Computed values

DFT-r2SCAN predicts that an O atom (bonded to 2 In and 2 Ga; 3.09 Å from the defect) at an O vacancy (charge 0; the missing O was bonded to 1 Ga and 3 Zn; nearest metals Ga at 1.5 Å, Zn at 1.5 Å, Zn at 2.6 Å, Zn at 2.7 Å and Ga at 3.6 Å) in amorphous-phase InGaZnO₄ (remark: not checked against measurements; a learned potential made the glass; with the core hole its sign may differ) has an initial-state chemical shift of the O 1s binding energy from its mean in the defect-free film of -0.04 eV and an O 1s binding energy shift without final-state effects, relative to the same atom in the absence of the defect of -0.18 eV.

DFT-r2SCAN predicts that an O atom (bonded to 1 In, 1 Ga and 2 Zn; 3.87 Å from the defect) at interstitial H (charge -1; as H on metal; nearest metals In at 1.8 Å, In at 1.9 Å, Ga at 2.8 Å, In at 3.4 Å and Ga at 3.5 Å) in non-crystalline In–Ga–Zn oxide with [In]:[Ga]:[Zn] = 2:1:1 (remark: such values missed their lab check; a learned potential made the glass; usually not the lowest form at this charge) has a ¹⁷O quadrupolar coupling constant C_Q of -2.81 MHz and an asymmetry parameter η of the electric field gradient tensor of 0.88.

r2SCAN ΔSCF gives a defect pair of H at an interstitial site and a C-on-O substitution in α-quartz SiO₂ (charge -1, atom: C with 1 H at 1.09 Å and 2 Si at 1.73 Å, part of the defect) (remark: such values missed their lab check) a C 1s core-level binding energy shift relative to substitutional C on the Si site in charge state 0 of -12.08 eV, an initial-state C 1s binding-energy shift with respect to the C_Si defect with charge 0 of -11.07 eV and a final-state component of the C 1s CLS (vs. C_Si with q = 0) of -1.01 eV.

B3LYP-D4/C-PCM with no outer waters predicts that [In(C₄H₄O₆)(H₂O)₄]+ in aqueous media (octahedral, singlet, ligand bound by 1 alcohol O and 1 carboxyl O, protonated at alcohol O and carboxyl O; ligand, in any protonation state: L-tartrate) has a bond length from In to the ligand's alcohol O of 2.102 Å, a bond length r(In–O) to the ligand's carboxyl group of 2.164 Å, a min. In–water bond length of 2.207 Å and a largest In–Ow bond distance of 2.238 Å.

r2SCAN ΔSCF on r2SCAN+rVV10 geometries predicts that a Cl atom (bonded to Zr, and to Hf of the surface; one of 2 alike) of intact adsorbed ZrCl4 on hydroxylated monoclinic HfO2(-111), with 2.3 terminal OH and 2.3 bridging OH per nm² (coverage 0.76 per nm²) (remark: its lab check passed, but had no case like this; at best metastable, as a reacted form is lower; a bond of the surface opens) has a binding energy Eb of the chlorine 2p3/2 level with respect to the vacuum level of the surface without adsorbates (calibrated to one measured line) of 203.69 eV.

HSE06 ΔSCF gives a Zn atom (bonded to 3 O at 1.92 to 2.12 Å and 1 Cl at 2.36 Å; bonded to the added Cl; 0.2 Å into the amorphous InGa3Zn2O8 from the interface) at an O vacancy with added Cl (charge +1; 0.8 Å into the amorphous InGa3Zn2O8 from the interface) in a stack of amorphous Al2O3 on amorphous InGa3Zn2O8 (remark: atoms' shifts narrowly missed their lab check; one small model of the interface) a Zn 2p core-level shift with respect to the mean binding energy in the interior of a-InGa₃Zn₂O₈ without the defect of 1.30 eV.

HSE06 on r2SCAN geometries gives an O atom (bonded to 1 In and 3 Zn; 3.03 Å from the defect) at an O vacancy holding one H (charge +1; as H on metal; the missing O was bonded to 1 In and 4 Zn; nearest metals Zn at 1.8 Å, Zn at 2.2 Å, In at 2.2 Å, Zn at 2.6 Å and Zn at 2.7 Å) in amorphous In-Zn oxide (In:Zn = 1:5) (remark: such values missed their lab check; a learned potential made the glass) a ¹⁷O quadrupolar coupling constant C_Q of 1.96 MHz.

RPBE//rev-vdW-DF2 predicts that an adlayer of CH on Si-terminated NbSi2(10-12) (1.53 nm² cell) (remark: not checked against measurements; the surface itself rearranges) has a mean formation energy per adsorbate at 7.8 per nm², against CH₄(g) and H₂(g) of 1.62 eV, a mean formation energy per adsorbate at 9.8 per nm², against CH₄(g) and H₂(g) of 1.73 eV and a mean formation energy per adsorbate at 10.4 per nm², against CH₄(g) and H₂(g) of 1.77 eV.

DFT-PBEsol gives rutile TiO₂ with 2 Ti replaced by Al and 1 oxygen vacancy in a supercell of 16 formula units (lowest arrangement found, (101) film strained 50% of the way to the lattice of MoO2, space group P1) (remark: not checked against measurements; the rutile cell can't hold a distortion that may lower it; for one orientation of the dopants) a softest optical mode frequency at Γ (47 atoms per cell, LO-TO splitting not included) of 75 cm⁻¹ and a frequency of the hardest optical Γ mode in the 47-atom cell with no LO-TO correction of 864 cm⁻¹.

r2SCAN+rVV10//rev-vdW-DF2 predicts that the reaction CNH2* → NH2* + C* on Si-terminated NiSi2(111) (remark: not checked against measurements) has a ΔrE for separately adsorbed species of -0.05 eV.

ωB97M-V without VV10//ωB97X-D3(BJ) predicts that gaseous AsH(vinyl) (name: hydrido(vinyl)arsenic) has a dipole moment μ of 0.87 D.

optB88-vdW//rev-vdW-DF2 predicts that SiSiSi(ads) → Si₂(ads) + Si(ads) on the Ru(101̄5) surface (remark: the same calculation in rev-vdW-DF2 missed its lab check; an adsorbate's atoms are at most weakly bonded to each other; the barrier may be too low, as DFT didn't follow the whole path) has an ETS − EIS, with the adsorbed reactant as initial state of 0.90 eV.